PBEsol run on KRhSe2 (10-10) surface in P-3m1, No. 164, film thickness 13.2 Å finished: calculated VBM–CBM gap = 0.4 eV
HSE06 run on Ta2NbRu2Cu (110) surface in P4mm, No. 99, film thickness 6.4 Å (remark: doubtful: it includes the strain energy of another functional's geometry) finished: specific surface energy = 2.3 J/m^2